monoclinic aluminum orthotantalate in P2/c, #13; DFT (r2SCAN); bulk modulus: 231 GPa
CdNi4Mn7F24 in P312; hybrid DFT (HSE06); theoretical smallest direct band-gap energy Eg,dir: 4.25 eV; mass per unit volume: 4.38 g/cm^3
RbAu2Br7 in C2/c, no spin; r²SCAN+rVV10; mean atomic volume: 31 Å³ per atom
tetragonal BeFe₂Ni₃ in P4/mmm, #123; DFT (r2SCAN); bulk modulus: 195 GPa
EuTmCuTe3 in Cmcm; DFT (PBE); enthalpy of formation: -1.2 eV/atom
orthorhombic Ba₂OS₃Sn in Ama2, #40; hybrid DFT (HSE06); theoretical smallest direct band-gap energy Eg,dir: 3.15 eV
cubic Pt₄Sb₄Ti₃ in P4̄3m, #215; DFT (r2SCAN); enthalpy of formation: -0.8 eV/atom
monoclinic Bi₄O₅Se in P2/c, #13, compare: mixture; RPBE against the same mixture; RPBE energy relative to the mixture of competing phases: 14 meV atom⁻¹
monoclinic barium orthothiosilicate in P2₁/m, #11; DFT (r2SCAN); net magnetic moment μ: 0.0 μB per atom
γ′-Fe₃NPt; r²SCAN+rVV10, quasi-harmonic to first order; average linear CTE at room temperature (r2SCAN): 13.5 ppm/K; average linear thermal expansion coefficient from 300 to 1000 K calculated with r2SCAN: 14.7 ppm/K; mode-averaged Grüneisen parameter at room temperature calculated with the r²SCAN functional: 2.77; constant-volume thermal pressure coefficient at room temperature from the r2SCAN functional: 8.89 MPa/K
B2 HfRu in Pm-3m; DFT (PBE); mass per unit volume: 13.55 g/cm^3; decomposition energy ΔEd (compound minus competing phases): -363 meV atom⁻¹; E_coh per atom: 7.35 eV/atom; density of states at the Fermi level: 0.20 per eV per atom
orthorhombic GaInIr₂S₆ in Fdd2, #43; hybrid DFT (HSE06); theoretical band gap Eg: 1.8 eV